Calculated properties

Compound  System  Theory  Remark  Hafnium 4f7/2 core-electron binding energy shift (ΔCEBE) from the same level in the substrate [eV]  Initial-state term of ΔE_B(Hf 4f7/2) relative to the substrate line [eV]  Hf 4f7/2 final-state shift vs. the substrate line [eV]
HfO2(001) (monoclinic, hydroxylated, bridging OH at 7.6 nm⁻²)  Hf atom (in C8H25HfN4; bonded to 4 N, and to 2 O of the surface) of reacted Hf(NMe2)4 (turned into C8H25HfN4 (with H from the slab, on Hf and O)), adsorption density 0.95 nm⁻²  r²SCAN ΔSCF on r²SCAN+rVV10 geometries  its lab check passed, but had no case like this; other products may be lower; less sure for a transition metal in a compound  -0.30  -0.30  0.00